Within HSE, ordered ZnS₀.₅Te₀.₅ in R3m (under biaxial strain of +2% in the (101̄0) plane) is found to have a computed band gap of 1.06 eV. Experiment gives unstrained ZnS0.5Te0.5 (alloy) a band gap of 2.36 eV.

AlIn₃P₂Sb₂ in Cmm2 was studied in HSE, where its computed min. direct gap equals 0.705 eV.

Ge₅SSe₃Te in R3m was studied in GGA-PBEsol, where its directionally averaged hole effective mass (harmonic mean) equals 0.204 m0.

Within GGA-PBEsol, GaRu₂V in Fm3̄m is found to have an average DOS within approximately ±0.2 eV of the Fermi level of 0.211 states/eV per atom and an average v_F of 4.091 10⁵ m/s.